Compound & Space group & System & Theory & Remark & Result \\
\hline
LiSr₂AgP₂ & P6̄m2 & - & r2SCAN & without LO-TO splitting & maximum zone-center phonon frequency (no LO-TO splitting) 398 cm^-1 \\
Sc₄RuPd₂Zn & R3̄m & - & MACE-MPA-0 (machine-learned potential) & - & volume 17.8 Å^3/atom \\
NiPd₄Se & C2/m & - & r2SCAN & - & average DOS within approximately ±0.2 eV of the Fermi level 0.874 states/eV per atom \\
WMo₅ & P3̄m1 & - & r2SCAN & - & D_calc 11.70 g/cm³; mean nearest-neighbour distance 2.730 Å; lattice parameter a 4.460 Å; unit cell dimension c 5.467 Å; ⟨d⟩ from the W site to its 8 NNs 2.732 Å \\
PNS₂Cl₆ & Immm & - & rev-vdW-DF2 & - & reciprocal of the direction-averaged inverse hole effective mass 1.240 m_0 \\
V₂Sn & Cmcm & - & LDA & - & average DOS within approximately ±0.2 eV of the Fermi level 0.875 states/eV per atom \\
L21-TiNi₂Al & - & - & MEAM (force field) & - & volume 12.2 Å^3/atom \\
BaCu₂BiSb & Pmmn & - & PBEsol & - & formation enthalpy -0.45 eV/atom \\
Ag₂CdGeS₄ & I4̄2m & - & PBEsol & - & volume 22.3 Å^3/atom \\
MgHF & P4/nmm & - & HSE06 & - & calculated lowest direct bandgap 2.551 eV \\
MgSe₂ & Pa3̄ & keeping the MgTe₂ lattice & rSCAN & - & calculated E_gap 1.76 eV \\
Pb₄CdSeTe₄ & I4/mmm & - & r2SCAN & - & formation enthalpy -0.50 eV/atom \\
VBr₂Cl & Ama2 & keeping the TiBr₂Cl lattice & HSE12 & - & magnetic moment per atom 0.50 μ_B/atom \\
CeCo₂Al₃ & P6/mmm & - & SevenNet-0 (machine-learned potential) & without LO-TO splitting & maximum zone-center phonon frequency (no LO-TO splitting) 467 cm^-1 \\
FeCoSi & Pnma & at 5 GPa & PBEsol & doubtful: the cells may be in different spin or electronic states, so their differences needn't come from the stated change & volume strain ε_V -3.243 % \\
Ru₆Rh₆CuNi₃ & Fmm2 & - & r2SCAN & - & volume 13.0 Å^3/atom \\
Sr₄GeTeSe₄ & I4/m & keeping the Ca₄GeTeSe₄ lattice & r2SCAN & - & calculated lowest direct bandgap 1.507 eV \\
TaCo₃B₂ & P6/mmm & - & PET-OMat-S (machine-learned potential) & - & lowest q = 0 optical phonon frequency ν_opt (minus sign if imaginary) 83.78 cm^-1 \\
LuNiGa₅ & P4/mmm & +4.5% equibiaxial strain in (001) & r2SCAN & - & lattice parameter a 4.375 Å; unit cell dimension c 6.444 Å; D_calc 7.838 g/cm³; mean nearest-neighbour distance 2.645 Å; minimum first-shell distance around Ni 2.531 Å; longest center-to-vertex distance in the Ni coordination polyhedron 2.531 Å \\
CoRu₂Sb & Fm3̄m & +3% equibiaxial strain in (111) & HSE06 & - & average DOS within approximately ±0.2 eV of the Fermi level 0.291 states/eV per atom; spin polarization near the Fermi level 46.24 %; max. atomic spin moment m_s 2.262 μB \\
BaPbHgO2I2 & Cm & - & MACE-MPA-0+D3(BJ) (machine-learned potential) & - & formation enthalpy -1.55 eV/atom \\
B2 CoGa & - & under uniaxial strain of +1.2% in the [001] direction & r2SCAN & - & D_calc 9.262 g/cm³; mean nearest-neighbour distance 2.465 Å; minimum first-shell distance around Co 2.465 Å; longest center-to-vertex distance in the Co coordination polyhedron 2.465 Å; average strain perpendicular to the loading direction -0.466 % \\
Ti₅Mg₃ & Cmmm & - & PET-OMAD-S (machine-learned potential) & - & G_VRH 36.19 GPa; VRH Young's modulus 93.96 GPa; VRH Poisson's ratio 0.298; aggregate compressional wave velocity V_P 5.885 km s⁻¹; transverse wave speed c_T in a polycrystalline solid 3.157 km s⁻¹; Debye temperature from elastic constants 401.6 K \\
Pb2CoTeO6 & R-3 & - & PBEsol & - & magnetic moment per atom 0.30 μ_B/atom \\